Simulation summary

At the harmonic transition-state theory on rev-vdW-DF2 level, O3* → O2* + O* on Ir(111) precovered with 2.9 PF3/nm² (1.03 nm² cell) (remark: this method missed its lab check on clean surfaces' barriers; a stray imaginary mode, so a lower structure may lie near; an adsorbed state may be short-lived; it may split as it lands; no saddle, as the path falls straight to the products) shows a 200 °C forward rate constant, log10(k/s⁻¹) of 12.4, a 300 °C forward rate constant, log10(k/s⁻¹) of 12.3 and a 400 °C forward rate constant, log10(k/s⁻¹) of 12.3.
At the optB88-vdW//rev-vdW-DF2 level, the reaction NH3* → NH2* + H* on Mo(321) precovered with 1.2 PhEt per nm² (1.67 nm² cell, PhEt: ethylbenzene) (remark: not checked against measurements) shows a surface reaction energy ΔE, each adsorbate in its own cell of -1.45 eV.
According to rev-vdW-DF2, a 6-atom iridium nucleus on the clean monoclinic ZrO2(-111) surface (lowest form found, unreacted with the surface) (remark: the same calculation in r2SCAN+rVV10 missed its lab check; rests on an intact structure that is metastable against reacting with the surface) has an average adatom–adatom binding energy per atom of the cluster, isolated-adatom reference (positive = attractive) of 2.08 eV, a detachment energy of one atom to an isolated adatom of 2.35 eV, an energy cost of dividing into two surface-bound clusters with 4 and 2 atoms of 2.70 eV and an energy cost of dividing into two surface-bound clusters with 3 and 3 atoms of 2.48 eV.
At the DD-r²SCAN level, O_i in HfO4Zr in Pc (net spin 0 μB at charge +2 and 1 μB at charge +1, in a metastable form at charge +2) (remark: one charge is never the lowest (negative U); such values missed their lab check) shows a vertical emission energy for recombination of a conduction band electron with the defect in charge state +2 of 1.40 eV.
At the DD-PBE0 on HSE06 geometries level, the P_Si–Mg_Si pair in 4H-CSi in P63mc (4H polytype, charge 0, spin 1/2, on the quasi-cubic site of Si and the quasi-cubic site of Si, about C1 symmetry, nucleus: Si with 4 C at 1.85 to 1.89 Å, 1.85 Å from the atom with the most spin) (remark: the isotropic part lacks core polarization) shows an isotropic part of the ²⁹Si hyperfine tensor of 25.4 MHz and an axial component b of the ²⁹Si hyperfine tensor (A∥ = a + 2b) of 0.36 MHz.
According to r²SCAN molecular dynamics, the recoil ejection of SiF from the surface of H-capped Si(110) (one H per first-layer Si) functionalized with 0.8 F per nm² by displacement of H (kick along the outward normal to the group SiF as a whole, which has 3 Si-Si bonds to the surface and whose Si lies 1.31 Å below the highest atom, 1.25 nm² cell at 0 K, one trajectory after a recoil of 10.1 eV) has a restoring force on SiF at 93.6 fs of 1.08 eV/Å and a restoring force on SiF at 120.6 fs of 0.33 eV/Å.
According to r²SCAN+rVV10 with HSE06 band edges, Mn on Mg's site in MgZnSe2 in P-4m2 (an ordered alloy) (remark: such peaks were too low in GaN; this method missed its lab check on levels) has a luminescence band maximum for radiative capture of an electron by the defect with charge +1 of 2.33 eV.
At the r²SCAN molecular dynamics level, the recoil ejection of OH from the surface of α-cristobalite SiO2(101) with 2.4 OSiMe3 and 2.4 OH per nm² (kick along the outward normal to the group OH as a whole, which has 1 O-Si bond to the surface and whose O lies 4.38 Å below the highest atom, 1.63 nm² cell at 0 K, one trajectory after a recoil of 7.402 eV) shows a magnetic moment summed over the atomic spheres of the OH at 6.15 fs of 0.00 Bohr magnetons, a magnetic moment summed over the atomic spheres of the OH at 13.6 fs of 0.00 Bohr magnetons, a magnetic moment summed over the atomic spheres of the OH at 22.52 fs of 0.43 Bohr magnetons, a magnetic moment summed over the atomic spheres of the OH at 34.52 fs of 0.60 Bohr magnetons, a magnetic moment summed over the atomic spheres of the OH at 49.52 fs of 0.62 Bohr magnetons and a magnetic moment summed over the atomic spheres of the OH at 67.52 fs of 0.67 Bohr magnetons.
According to ωB97M-V/SMD//B3LYP-D4, the aqueous cleavage of the Si-Si bond of SiH(OH)2-SiH3 (a cluster model of silicon) by F⁻ with NH4⁺ (3 further explicit waters, etchant at 1 mol/L, its parts already together, associative path) (remark: this method missed its lab check; in ωB97M-V/SMD it lies below a neighboring minimum, so is no barrier from that side) has a ΔG(separated reactants → H-transfer TS3) at 25 °C of 24.2 kJ mol⁻¹.
According to HSE06 on r²SCAN geometries, the 108 O atoms in amorphous indium-gallium oxide (1:1 In:Ga) (defect-free, quenched sample 7) (remark: such values missed their lab check; a learned potential made the glass) has an avg. ¹⁷O QCC magnitude (C_Q, all sites) of 4.56 MHz, an average magnitude of C_Q(¹⁷O) for the 79 O atoms bonded to 3 metals of 5.20 MHz and an average magnitude of C_Q(¹⁷O) for the 29 O atoms bonded to 4 metals of 2.79 MHz.
According to rev-vdW-DF2, an ordered monolayer of the carboxylic acid C7H6O2 (R-COOH → RCOO* + H*, R = phenyl, H* on a surface anion) on unmodified GaN (10-10) surface (2.43 molecules per nm², 2 per cell) (remark: not checked against measurements) has a ΔE_rxn per molecule (vs uncoated surface + gas, negative if favourable) of -3.66 eV and a SAM formation energy per area vs the unfunctionalized surface and gas-phase precursor (favorable when negative) of -8.9 eV/nm².
According to r²SCAN with half a core hole, an O atom (neighbours Ga at 1.86 Å (which has 4 O), Zn at 1.91 Å (4 O), In at 2.10 Å (5 O)) in a-InGaZnO4 at a low density of 5.53 g/cm³ (defect-free, quenched sample 8, 1 eV broadening, energy scale calibrated to ZnO's measured peak) (remark: not checked against measurements; a learned potential made the glass) has an O K-edge absorption cross section at the 1st of 2 peaks of 0.94 Mb and a σ_abs at O K-edge peak 2 of 2 of 1.15 Mb.
At the TASK on r²SCAN geometries level, 3C-SiC (F-43m) with O on 3.12% of the C sites (1.5×10²¹ cm⁻³) (periodic array of neutral dopants, at the undoped r2SCAN lattice, site symmetry 3m, no spin-orbit coupling) (remark: not checked against measurements; another form is close in energy, and other methods may prefer it) shows a root-mean-square matrix element for electron scattering by dopants, multiplied by the cell volume, at wavevector transfer 1.44 Å⁻¹ and 0.00 eV from the band edge of 150 eV Å³.
At the DD-PBE0 on HSE06 geometries level, the Cu_i–Sc_Hf pair in baddeleyite-type HfO2 (charge -1, spin 1/2, about C1 symmetry, nucleus: Hf with 7 O at 2.09 to 2.30 Å and 1 Cu at 2.58 Å, 2.58 Å from the atom with the most spin) (remark: this charge is never the stable one) shows a local spin population from Voronoi analysis of 0.163 electrons.
At the HSE06 on r²SCAN geometries level, a Zn atom (bonded to 4 O; 3.78 Å from the defect) at interstitial H (charge -1; as H on metal; nearest metals Zn at 1.6 Å, Zn at 1.8 Å, Ga at 3.1 Å, Ga at 3.2 Å and Zn at 3.3 Å) in amorphous gallium-zinc oxide (1:1 Ga:Zn) (remark: such values missed their lab check; a learned potential made the glass; usually not the lowest form at this charge) shows a ⁶⁷Zn quadrupolar coupling constant C_Q of -10.2 MHz.
According to HSE, a Si dangling bond (backed by two N and one O) with added O near the interface of Si4O5N2 on Si(001) (4.1 Å into the amorphous Si4O5N2 from interface 1) (remark: one site in one model; shallow levels aren't counted; a lower structure may be missing; the passivant also bonds to other atoms; its rebonding leaves an atom further out short of a bond) has a q(EF = E_VBM), Si of 1 e and a most stable charge state for a Fermi level at the Si conduction-band edge of -1 e.
At the r²SCAN level, the H_i–H_i pair in α-OSn in P4/nmm (charge +2, C1 symmetry, atom: the defect's H with the longer distance to its nearest O, with 1 O as neighbours) (remark: the structure may be metastable in r2SCAN) shows an on-site force constant along the stiffest axis (all other atoms fixed) of 36.7 eV/Å², an on-site IFC (intermediate axis, other atoms fixed) of 3.88 eV/Å², an on-site IFC (softest axis, other atoms fixed) of 2.44 eV/Å² and an EZP(H) − EZP(D) in the harmonic approximation of 88 meV.
According to binary-encounter-Bethe (BEB) theory on Hartree-Fock orbitals with an ωB97M-V threshold, gaseous W(C2Me2)(CO)5 (name: (2-butyne)pentacarbonyltungsten) (remark: not checked against measurements) has a maximum total EI cross section of 27.2 Å² and a position of the maximum in the electron ionisation cross-section of 84 eV.
According to LC-ωPBE-D3(BJ)/SMD//B3LYP-D4, the cleavage of the Si–Ge bond by HF in water for the Si(GeH3)(OH)2-GeH3 cluster model of SiGe (2 further explicit waters, etchant at 1 mol/L, associative path) (remark: this method missed its lab check; ωB97M-V's barriers for Ge and SiGe are far above those from measured etch rates) has an effective activation Gibbs energy at 25 °C (maximum rise above the lowest preceding minimum, reactants included) of 86.8 kJ mol⁻¹ and a log10 of the pseudo-first-order Eyring rate constant per bond in s⁻¹ at 25 °C and 1 mol/L etchant of -2.4.
At the HSE06-D3(BJ)//r²SCAN+rVV10 level, the reaction Sb2(g) → Sb2* (adsorption of a growth species) on (111)B-oriented GaAs with a clean 2×2 surface (1.66 nm² cell) (remark: not checked against measurements; a bond of the slab itself opens) shows an Ead (< 0 for a bound adsorbate) of -2.23 eV.
According to HSE06-D3(BJ)//r²SCAN+rVV10, the reaction Al-N-H* + BCl3 → Al-N-BCl2* + HCl (next cycle's ligand exchange; following N-H* + AlMe3 → N-AlMe2* + CH4 and then N-AlMe2* + NH3 → N-AlMe(NH2)* + CH4 and then N-AlMe(NH2)* + NH3 → N-Al(NH2)2* + CH4; the grafted Al is bonded to one N and two NH2 of the surface) on β-Si3N4(0001) with 6.0 NH2 and 6.0 NH per nm² (1.50 nm² cell) (remark: not checked against measurements) has a binding energy of the reactant to the surface (negative if bound) of -2.24 eV, an energy of the separated products relative to the separated reactants of -0.91 eV, an overall reaction energy at the most favourable site found (isolated reactants → isolated products) of -1.01 eV, a relative energy of the adsorbed product state before desorption (separated reactants = 0) of -1.48 eV and an energy required to desorb the gaseous product of 0.57 eV.
According to ωB97M-V/SMD//B3LYP-D4, the Si–Ge bond-breaking reaction in the etching of SiGe by aqueous HF2⁻ with NH4⁺, modeled by the SiH3-GeH3 cluster (3 further explicit waters, etchant at 1 mol/L, its parts already together, associative path) (remark: this method missed its lab check; rough, as its top isn't a saddle; ωB97M-V's barriers for Ge and SiGe are far above those from measured etch rates) has an effective activation Gibbs energy at 25 °C (maximum rise above the lowest preceding minimum, reactants included) of 81.1 kJ mol⁻¹ and a log10(k_Eyring/s⁻¹) per bond at 25 °C with 1 mol/L pre-associated etchant of -1.4.
At the harmonic transition-state theory on RPBE//rev-vdW-DF2 level, SiH2Cl2* → SiHCl2* + H* on Cl-precovered, Si-terminated CoSi2(111) (9.0 Cl/nm²) (1.12 nm² cell) (remark: the surface itself rearranges; the layer rearranges into a higher form than its reference, and a lower one may exist; may include a further rebuilding of the surface; a lower path may have been missed) shows a log10(k_rev/s⁻¹) at 300 °C, per site at unit coverages of 7.2 and a common logarithm of the reaction probability per surface collision from the gas phase at 300 °C, layer blocking not included of -34.4.
According to HSE06 (relaxed in HSE06) + transition-state theory with r²SCAN prefactors, oxygen vacancy in amorphous In–Ga–Zn–O (In:Ga:Zn = 1:1:4) (156-atom sample no. 4) (remark: a learned potential made the glass; not checked against measurements; corrected for the glass's own relaxation) has a log₁₀(D₀ / cm² s⁻¹) for charge state +2, 100–400 °C of -1.5.